According to r²SCAN, VNiB2 (Pnma) has a magnetization M of 0.00 μB/atom.
According to r²SCAN+D4, BiTeBr (Pnma) has a magnetization M of 0.00 μB/atom.
At the r²SCAN level, Hf3Ta3NiGa2 (P-62m) shows a magnetization M of 0.00 μB/atom.
According to r²SCAN+rVV10, ZrFe6Sn6 (P6/mmm) has a magnetization M of 0.00 μB/atom.
According to optB86b-vdW, calcium peroxide (CaO2) (P63/mmc) has a magnetization M of 0.00 μB/atom.
At the r²SCAN+rVV10 level, HoOCl (P4/nmm) (remark: 4f moments left out) shows a magnetization M of 0.00 μB/atom.
At the r²SCAN level, Cu3N2I3 (Pmma) shows a magnetization M of 0.00 μB/atom.
According to r²SCAN, Li5TlS4 (P-3m1) has a magnetization M of 0.00 μB/atom.
According to r²SCAN+U, beryllium chromite (BeCr2O4) (Fd-3m) has a magnetization M of 0.00 μB/atom.
At the r²SCAN+rVV10 level, Cs3SnF5 (Cm) shows a magnetization M of 0.00 μB/atom.
According to r²SCAN+U, Na2VSiO5 (P4/nmm) has a magnetization M of 0.00 μB/atom.
At the GGA-PBE level, triiron boride (Fe3B) (I-42m) shows a magnetization M of 1.40 μB/atom.